DFT results

ordered GaTe0.125Se0.875 (P3m1), +1.5% uniaxial strain along [11-20] by B3LYP+SOC → calculated minimum direct energy gap 1.365 eV
GaVO4 (P2/c) by HSE06+BSE → lowest direct exciton binding energy 0.321 eV, lowest bright exciton energy 2.592 eV